DFT results

formula	system	theory	remark	result
N-decorated O vacancy near the interface of amorphous Al2O3 on amorphous InGaZnO4	1.5 Å deep in a-InGaZnO4, measured from interface 1	TASK	one site in one model; shallow levels aren't counted; the passivant doesn't stay bonded at the defect; the defect moves or rebonds away from this site; a nearby site is lower; a lower state of another sort isn't counted; includes a wider rearrangement of the stack; a more oxidized form may be more stable; its depth differs with its charge	preferred charge state for a Fermi level at the valence band top of amorphous InGaZnO4 5 e
oxygen vacancy (V_O) with adjacent aluminum-for-hafnium substitution (2 Al for 2 Hf) near the interface of amorphous InGaZnO4 with amorphous HfO2	5.7 Å deep in a-HfO2, measured from interface 1	HSE06	one site in one model; shallow levels aren't counted; the defect moves or rebonds away from this site; includes a wider rearrangement of the stack	preferred charge state for a Fermi level at the valence band top of amorphous InGaZnO4 4 e; stable charge state at the CBM of amorphous InGaZnO4 0.00 e
In on Si's site near the interface of amorphous SiO2 on amorphous InGaZnO4	5.8 Å into the amorphous SiO2 from interface 2, at a site bonded to 4 O	r²SCAN	one site in one model; shallow levels aren't counted	preferred charge state for a Fermi level at the valence band top of amorphous InGaZnO4 2 e; stable charge state at the CBM of amorphous InGaZnO4 -1 e